Calculated properties

HSE06 on r2SCAN geometries gives a Zn atom (bonded to 4 O; 3.26 Å from the defect) at interstitial H (charge -1; as H on metal; nearest metals Zn at 1.7 Å, Zn at 1.8 Å, Zn at 1.9 Å, Zn at 2.6 Å and Zn at 3.3 Å) in amorphous ternary oxide containing gallium and zinc in a mole ratio of 1 to 2 (remark: such values missed their lab check; a learned potential made the glass; usually not the lowest form at this charge) a C_Q (e²qQ/h) of ⁶⁷Zn of 20.9 MHz. PW6B95-D3(BJ) on a saddle from the learned potential OrbMol-v2 predicts that the gas-phase formation of MoO<sub>2</sub>(C<sub>2</sub>H<sub>5</sub>)<sub>2</sub> and Zn(C<sub>2</sub>H<sub>5</sub>)Cl from MoO<sub>2</sub>(C<sub>2</sub>H<sub>5</sub>)Cl and Zn(C<sub>2</sub>H<sub>5</sub>)<sub>2</sub> via ligand exchange (remark: not checked against measurements; DFT didn't confirm this saddle) has an E<sub>el</sub>(TS) − ΣE_el(isolated reactants) for the singlet path of -27.9 kJ mol⁻¹. r2SCAN+rVV10//rev-vdW-DF2 predicts that AlHCl(a) → AlCl(a) + H(a) on the Al-terminated (10-11) face of Ni<sub>2</sub>Al<sub>3</sub> (remark: the same calculation in rev-vdW-DF2 missed its lab check) has an activation barrier relative to the adsorbed reactant of 0.38 eV. ωB97M-V/C-PCM//B3LYP-D4 predicts that the wet-etch step in which aqueous F⁻ breaks the Si-O bond of the SiO<sub>2</sub> cluster model Si(OH)<sub>2</sub>F-OSiH<sub>3</sub> (with 4 extra explicit water molecules and 1 M etchant, via an associative route) (remark: this method missed its lab check) has an activation free energy at 25 °C (largest rise from the reactants or any earlier minimum) of 58.2 kJ mol⁻¹ and a log₁₀(k<sub>TST</sub>/s⁻¹) per bond (25 °C, [etchant] = 1 M) of 2.6. LDA + Kubo-Greenwood on PBEsol geometries predicts that randomly placed Si atoms on Zr sites in cubic ZrN (space group Fm-3m, #225) (5.8 defects per 100 lattice sites, i.e. 12% of the Zr sublattice, static lattice, directionally averaged) has a ρ<sub>res</sub> of 67.2 μΩ-cm and a ρ<sub>res</sub>/c (c = defect concentration) of 12 μΩ cm per % of sites. r2SCAN+rVV10//rev-vdW-DF2 gives the splitting of surface-bound (CH<sub>3</sub>)<sub>3</sub>CNH<sub>2</sub> into surface-bound CH<sub>3</sub>C(CH<sub>2</sub>)(CH<sub>3</sub>)NH<sub>2</sub> and H on the iridium (111) surface already carrying 1.9 ethylcyclopentadienyl ligands per square nanometer (slab area 1.61 × 10⁻¹⁴ cm² per cell) (remark: the same calculation in rev-vdW-DF2 missed its lab check on clean surfaces' barriers; any barrier to entering the layer is left out) an apparent activation barrier, referenced to the gas-phase reactant of -0.68 eV. RPBE//r2SCAN+rVV10 predicts that the etch step *InF + HF(g) → *InF-F + H (on 1 As) (HF splitting its H-F bond; once the site has reacted with 1 HF) on In<sub>0.5</sub>Ga<sub>0.5</sub>As(110) (clean surface) (simulation box with 1.46 nm² in-plane area) (remark: not checked against measurements; a higher saddle may lie on the way; other bonds change too; the alloy is an ordered stand-in; the product isn't quite the equation's; the saddle covers only a later part of the step; the saddle covers only part of the step) has a reverse activation barrier of 0.45 eV. DD-PBE0 on HSE06 geometries predicts that substitutional Sb in cubic C (space group Fd-3m, #227) (charge 0, spin 1/2, about C3v symmetry, nucleus: C with 3 C at 1.51 Å and 1 Sb at 1.89 Å, 1.89 Å from the atom with the most spin) (remark: the cell is far too small for this state) has a ¹³C Fermi contact term a of 43.7 MHz, a b(¹³C) (where A∥ = a + 2b) of 0.79 MHz and a Voronoi atomic spin population ρ of 0.015 electrons. r2SCAN+rVV10 predicts that one NO molecule in a-SiC:H (42 at.% H, Si<sub>40</sub>C<sub>44</sub>H<sub>60</sub>) (saddle point at a single cell's diffusion bottleneck, whose center is 1.84 Å from the closest atom of the guest-free glass, closest contact d(N–H) = 1.84 Å) (remark: the glass is a bond-switching model; the search can miss sites where the gas takes an electron or reacts; for the intact gas, which may also react with the glass) has a net charge of the molecule from Bader analysis of -0.21 e, a fraction of the gas-phase spin moment remaining localized on the molecule of 0.94, a molecular bond length d of 1.182 Å, a largest shift in position of a host atom of 0.90 Å and a strain energy stored in the glass of 0.58 eV. r2SCAN-D4/SMD//B3LYP-D4 gives the aqueous cleavage of the Sn-O bond of Sn(CH3)2(OH)-OSn(OH)2CH3 (a cluster model of a tin-oxo resist) by water (microsolvated by 3 additional waters, hydrolysis in pure water) (remark: this method missed its lab check; rough, as its top isn't a saddle; the metal has fewer neighbors than in many solids, so may react far more easily than its film; the metal may hold too few waters; ωB97M-V's barriers on metals are below measured ones; forms with a further bridge, which can be much lower, were left out) an activation free energy at 25 °C (largest rise from the reactants or any earlier minimum) of 27.6 kJ mol⁻¹ and a log₁₀(k<sub>TST</sub>/s⁻¹) per bond (pure H₂O, 25 °C) of 8.0. rev-vdW-DF2 gives the band of the Si-O stretch of O bonded to Mo and Si (mixed with the Si-O stretch of OH bonded to Si; Mo-O stretch of O bonded to Mo and Si; one mode per cell) at the reacting site after the step O-MoCl4* + N2H4 → O-MoCl3(NHNH2)* + HCl (earlier: MoCl5 binds at O-H and loses Cl as HCl) on α-cristobalite SiO<sub>2</sub>(101) surface with 4.9 single silanol groups per nm² (computational cell 1.6 nm² in area) (remark: not checked against measurements; the product may have lower forms) an infrared intensity per cell for polarization perpendicular to the surface of 140 km/mol. ωB97X-D3(BJ) gives the product complex for the gas-phase ligand-exchange reaction WBr₅ + Al(CH₃)₂Cl → WBr₄Cl + Al(CH₃)₂Br (2S+1 = 2) a r(W–Br) of the scissile bond of 2.64 Å, a Mayer bond order of the reaction's scissile W–Br bond of 0.60, a r(Al–Cl) of the scissile bond of 3.91 Å, a Mayer bond order of the reaction's scissile Al–Cl bond of 0.00, a W–Cl distance (bond formed in the reaction) of 2.26 Å and a W-Cl MBO (bond formed on reaction) of 1.24. r2SCAN+rVV10 gives the removal of one surface atom as GaCl(g) on HCl-covered GaAs(110) (6.7 HCl/nm², initially bare) (periodic surface cell, 1.35 nm² in area) (remark: not checked against measurements; a rebuilt layer, which a real surface needn't reach; an upper bound) an E<sub>removal</sub> (easiest site found, any ligands from the surface) of 2.43 eV. RPBE//r2SCAN+rVV10 gives the etch step (*N)2(*NH)Si(OH) + HF(g) + NH3(g) → (*N)(*NH)SiF(OH) + *NH + NH3(g) (HF breaking the Si-N back bond (to *N), with NH3 as the proton's relay) on β-Si<sub>3</sub>N<sub>4</sub>(0001) slab capped with 6.0 OH/nm² and 6.0 NH/nm² (simulation box with 1.50 nm² in-plane area) (remark: not checked against measurements; a proton is already shared or passed in the adsorbed state; the surface is metastable, as it has a lower form) a ΔE<sub>ads</sub> of the co-adsorbed reactant pair (negative if favorable) of -0.81 eV. HSE06 hybrid DFT gives a Cr dopant on a Zr site in ordered Hf<sub>0.5</sub>Zr<sub>0.5</sub>O<sub>2</sub> (space group Cmmm, #65) (atoms exchanged with reservoirs of the pure elements) (remark: a hybrid suits this metal reservoir poorly; not checked against measurements) a charge-state -2 formation energy (E<sub>F</sub> at the VB maximum) of 11.79 eV. HISS predicts that a vacancy–P defect pair (V<sub>Ge</sub>–P<sub>Si</sub>) in zinc-blende Si<sub>0.5</sub>Ge<sub>0.5</sub> (space group F-43m, #216) (chemically ordered alloy, total spin moment of 1 μ_B in the 0 charge state and 0 μ_B in the -1 charge state) (remark: the same atoms are lower as another defect; this method missed its lab check) has a transition level ε(0/−) measured from the VBM of 0.75 eV and a transition level ε(0/−) measured down from the CBM of 0.60 eV. PBE0-D3(BJ)//ωB97X-D3(BJ) predicts that the pre-reaction complex of the gas-phase ligand exchange Nb(CH<sub>3</sub>)F<sub>4</sub> + Al(CH<sub>3</sub>)<sub>3</sub> → Nb(CH<sub>3</sub>)<sub>2</sub>F<sub>3</sub> + Al(CH<sub>3</sub>)<sub>2</sub>F (S = 0) (remark: not checked against measurements) has a relative enthalpy at 298 K (vs. separated reactants) of -41.6 kJ mol⁻¹. DD-PBE0 on HSE06 geometries gives a Zr–F defect pair (Zr<sub>La</sub>–F<sub>O</sub>) in A-La<sub>2</sub>O<sub>3</sub> (charge +1, spin 1/2, on the O site with 6 La at a mean 2.73 Å, about C1 symmetry, nucleus: La with 7 O at 2.34 to 2.78 Å, 6.39 Å from the atom with the most spin) a Voronoi atomic spin population ρ of 0.003 electrons. PBEsol on r2SCAN geometries predicts that a Nb dopant on a Si site in cubic Mo<sub>3</sub>Si (space group Pm-3n, #223) (chemical potentials bounded by the elemental phases or spontaneous vacancy formation, competing compounds not considered) (remark: not checked against measurements) has a dissolution energy of Nb from bulk Nb (Mo-rich) of 0.95 eV and a dissolution energy of Nb from bulk Nb (Si-rich) of 2.43 eV. PBE0-D3(BJ)//ωB97X-D3(BJ) predicts that the gas-phase dissociative ionization e⁻ + Pd(OH)(Me-amd) → Pd(Me-amd) + OH⁺ + 2 e⁻ (Me-amd: N,N'-dimethylacetamidinato) (remark: not checked against measurements) has a thermochemical threshold E<sub>th</sub>(0 K) of 15.86 eV. rev-vdW-DF2 predicts that B migration toward the interior of NiSi at its Ni/Si-terminated (111) facet (b<a<c axes, B at 1.3 atoms per nm², from the minimum-energy site in the 0–2.15 Å depth range to the minimum-energy site in the 2.15–4.3 Å depth range) (remark: not checked against measurements; the saddle leads to a state with a displaced host atom; not the effective barrier, as the route passes a lower minimum that would trap the atom) has a saddle-point energy relative to the initial site, ZPE not included of 1.11 eV. r2SCAN+rVV10 with HSE06 band edges gives a Gd dopant on a Ga site in tetragonal ordered Ga<sub>0.5</sub>Al<sub>0.5</sub>Sb (space group P-4m2, #115) (ordered structure, atoms exchanged with the bulk elements) (remark: the guest's 4f shell is frozen; not checked against measurements) a formation energy with the Fermi level at midgap of -0.15 eV and a q minimizing the formation energy E<sub>f</sub>(q) at E<sub>F</sub> = E<sub>g</sub>/2 above the VBM of 0.00 e. rev-vdW-DF2 gives the band of the Ru-C stretch of C bonded to Ni, O and Ru (mixed with the motion of the slab's own bonds; skeletal bend at Ni bonded to three C and three Ru; 2 modes per cell) at the reacting site after the step Ni(CO)4 → Ni(CO)3* + CO* on bare Ru(0001) (1.0 nm² cell) (remark: such values missed their lab check in r2SCAN+rVV10; the product may have lower forms) an intensity-weighted band center in the harmonic approximation of 430 cm⁻¹. TASK on r2SCAN geometries gives 4H-SiC:Pb (P63mc, [Pb] = 1.3×10²¹ cm⁻³, 2.78% of C sites) (periodically repeated neutral dopants, h site coordinated by 4 Si, r2SCAN lattice constants of the pristine host, site symmetry 3m, no SOC) (remark: not checked against measurements; another form is close in energy, and other methods may prefer it) an E<sub>V</sub>(doped) − E<sub>V</sub>(undoped) with the host cores aligned of -0.215 eV, a valence-band-edge spectral weight after doping of 78 %, an atom-projected weight of Pb at the valence band edge E<sub>V</sub> of 1.2 %, a conduction-band shift ΔE<sub>c</sub> relative to the undoped crystal, aligned at the host cores of -0.087 eV, a band-unfolding weight of the CBM state of 89 % and a Pb share of the CB edge of 5.9 %.